First-principles data

[HSE] zinc-blende SiGe (F-43m), Cr on Si's site, an ordered alloy, charge 0, spin 1, about Td symmetry, nucleus: Cr with 4 Ge at 2.48 Å, part of the defect and with the most spin (remark: transition-metal guests' couplings missed their lab check; may be spin-contaminated; the orbital term is left out, and may be large): isotropic ⁵³Cr hyperfine coupling a = 13.3 MHz, axial ⁵³Cr hyperfine coupling b (A∥ = a + 2b) = 0.00 MHz
[DD-PBE0 on HSE06 geometries] alpha-Ge, chromium substitutional (CrGe), at the measured lattice, charge 0, spin 1, about Td symmetry, nucleus: Cr with 4 Ge at 2.47 to 2.48 Å, part of the defect and with the most spin (remark: transition-metal guests' couplings missed their lab check; may be spin-contaminated; the orbital term is left out, and may be large): isotropic ⁵³Cr hyperfine coupling a = 10.8 MHz, axial ⁵³Cr hyperfine coupling b (A∥ = a + 2b) = 0.00 MHz